| Compound | Symmetry | Method | Result |
|---|---|---|---|
| Sc6AlSn2 | P-62m | DFT-r2SCAN | imaginary part of the interband dielectric function at 3 eV 11; imaginary part of the interband dielectric function at 5 eV 6.9 |
| CaLaCo₄B₄ | P4/mmm | DFT-r2SCAN | electron occupation of the 5d subshell per lanthanum atom 2.1; occupied La 5d band center relative to the Fermi level -2.98 eV; electron occupation of the 4f subshell per lanthanum atom 0.2; occupied La 4f band center relative to the Fermi level -2.16 eV; electron occupation of the 3d subshell per cobalt atom 7.9; occupied Co 3d band center relative to the Fermi level -2.38 eV |